With r2SCAN with HSE06 band edges, we obtain for sulfur substituting for nitrogen in YAl3N4 (space group Cm) (ordered alloy, Wyckoff position 2a, coordinated by 4 Al at an average distance of 2.02 Å, chemical potentials referenced to the elemental phases) (remark: not converged with the cell's size; not checked against measurements) an energy of defect formation with the Fermi level at the gap centre of -1.18 eV and an energetically most favorable charge state, Fermi level halfway between VBM and CBM of 1 e.
Calculations on yttrium substituting for antimony in α-antimony telluride (Δμi = 0 for all elements, relative to the elemental phases) with DFT-HSE06 (remark: an unsure finite-size correction; a hybrid suits this metal reservoir poorly; not checked against measurements) yield an energy of defect formation with the Fermi level at the gap centre of -3.73 eV, an energetically most favorable charge state, Fermi level halfway between VBM and CBM of 0.00 e and a defect formation energy at the valence band maximum (q = 0) of -3.73 eV.